Computed values

compound  symmetry  case  method  remark  result  observed
Y2Sc2GaN5  #160  -  GGA-PBE  -  calculated energy gap 0.39 eV  -
Ta4RuS8  P-3m1  +3% biaxial strain in the (0001) plane  PBE+D3(BJ)  -  calculated energy gap 0.00 eV  -
CoPdSi4  #123  -  revTPSS  -  DOS within ~0.2 eV of EF 0.209 states/eV per atom  -
FeO (iron(II) oxide)  #119  -  PBE+U  -  net magnetization 0.00 μB per atom  -
ZnTe  F-43m  +1.5% biaxial strain in the (110) plane  GGA-PBE  doubtful  static dielectric constant κ 12.5  unstrained ZnTe (zincblende, F-43m): static permittivity = 10.38
ordered In2S1.5Te1.5  #12  -  r²SCAN+rVV10  -  DOS within ~0.2 eV of EF 0.108 states/eV per atom  -
AlB2-type scandium diboride  -  -  GGA-PBEsol  -  ΔEf -0.89 eV/atom  formation enthalpy = -63.3 kcal/mol (298 K)
Na3AsS4 (sodium thioarsenate)  #217  -  LDA  -  isotropic shear modulus μ (Hill approximation) 12.20 GPa; Young's modulus E in the Hill approximation 32.41 GPa; elastic stiffness c11 57.09 GPa; elastic stiffness c12 18.55 GPa; elastic stiffness c44 8.91 GPa  -
Co2PtGe  #225  -  GGA-PBEsol  -  volume 12.5 Å³ per atom  -
InScO3  #156  -  LDA  -  calculated energy gap 2.15 eV  -
PbCdSe2  #8  -  r²SCAN+rVV10  -  ΔEf -0.52 eV/atom  -
TiVSiGe  #25  -  r²SCAN  doubtful: it relaxed to a cell whose proportions differ from the given one's by over 8%  DOS within ~0.2 eV of EF 0.536 states/eV per atom  -
NaGaSSe  -  ultrathin sheet  MS2  -  DOS within ~0.2 eV of EF 1.409 states/eV per atom  -
wurtzite beryllium telluride  #186  -0.75% biaxial strain in the (0001) plane  GW (G0W0 from PBEsol)  doubtful: the step to a band edge, which was taken from another method's bands, may not hold here  calculated energy gap 2.86 eV  unstrained BeTe (F-43m): band gap = 2.8 eV (indirect)
Y3AlO6  R3  -  HSE06@PBE  -  calculated energy gap 6.29 eV  -
Al8AsP3Sb4  R3m  +2% uniaxial strain along [11-20]  GGA-PBEsol  -  average transverse strain -0.517 %  -